Simulation summary

Q: What does the study of adsorption in BEEF-vdW (on RPBE's structures) give for a (11-23)-oriented surface of AlNi4Si3 (#146) (slab: large)?
A: The BEEF-vdW error estimate for E_ads(Cl) is 0.18 eV, the σ(E_ads) of OH from the BEEF-vdW ensemble is 0.22 eV and the BEEF-vdW ensemble uncertainty in the adsorption energy difference between Cl and OH is 0.12 eV.

Q: What does the study of adsorption in BEEF-vdW (on RPBE's structures) give for a (0001)-oriented surface of PdTe8Ti4 (#156) (slab: large)?
A: The BEEF-vdW error estimate for E_ads(Cl) is 0.11 eV.

Q: What does the study of adsorption in BEEF-vdW (on RPBE's structures) give for a (001)-oriented surface of BeCu4 (#12) (slab: large)?
A: The BEEF-vdW error estimate for E_ads(Cl) is 0.14 eV, the σ(E_ads) of OH from the BEEF-vdW ensemble is 0.19 eV and the BEEF-vdW ensemble uncertainty in the adsorption energy difference between Cl and OH is 0.12 eV.

Q: What does the study of adsorption in BEEF-vdW (on RPBE's structures) give for the (109) surface of Zn2Al (I4/mmm) (slab: large)?
A: The BEEF-vdW error estimate for E_ads(Cl) is 0.18 eV.

Q: What does the study of adsorption in BEEF-vdW (on RPBE's structures) give for a (001)-oriented surface of GeSbTi (#129) (slab: large)?
A: The BEEF-vdW error estimate for E_ads(Cl) is 0.14 eV.

Q: What does the study of adsorption in BEEF-vdW (on RPBE's structures) give for the (0001) surface of Ti2AlB6 (P6/mmm) (slab: large)?
A: The BEEF-vdW error estimate for E_ads(Cl) is 0.16 eV, the σ(E_ads) of OH from the BEEF-vdW ensemble is 0.21 eV and the BEEF-vdW ensemble uncertainty in the adsorption energy difference between Cl and OH is 0.07 eV.

Task: estimate the the study of adsorption in BEEF-vdW (on RPBE's structures) result for a (111)-oriented surface of C15 HfZn2 (slab: large).
Answer: BEEF-vdW error estimate for E_ads(Cl) 0.18 eV, σ(E_ads) of OH from the BEEF-vdW ensemble 0.21 eV and BEEF-vdW ensemble uncertainty in the adsorption energy difference between Cl and OH 0.06 eV

Q: What does the study of adsorption in BEEF-vdW (on RPBE's structures) give for a (110)-oriented surface of BeZn2 (#123) (slab: large)?
A: The BEEF-vdW error estimate for E_ads(Cl) is 0.22 eV, the σ(E_ads) of OH from the BEEF-vdW ensemble is 0.29 eV and the BEEF-vdW ensemble uncertainty in the adsorption energy difference between Cl and OH is 0.11 eV.